Zn3PbSe4 [Pm-3m] by MACE-MPA-0 (machine-learned potential) => shear modulus (Hill average) 31.33 GPa, Young's modulus (Hill average) 80.56 GPa, highest zone-centre vibration of the computed cell 180.8 cm⁻¹, Poisson's ratio (Hill average) 0.285, longitudinal speed of sound in a polycrystal 3.942 km/s, transverse speed of sound in a polycrystal 2.160 km/s
HfSnS3Se [P-1], Cl substituting for S (site 1 of 3), 1 in 12 by HSE06+D3(BJ) (remark: doubtful: it includes the strain energy of another functional's geometry) => substitution energy 0.24 eV